First-principles data

rock-salt SiC (Fm-3m) was studied in SCAN, where its average DOS within approximately ±0.2 eV of the Fermi level equals 0.113 states/eV per atom.